First-principles data

compound; symmetry; functional; result
NiO₂ (nickel dioxide); Fd3̄m; r2SCANh; theoretical band gap Eg 2.58 eV
AlCl₃ (aluminium chloride); Fddd; r²SCAN; "shear modulus 16 GPa; Young's modulus (Y) 41 GPa"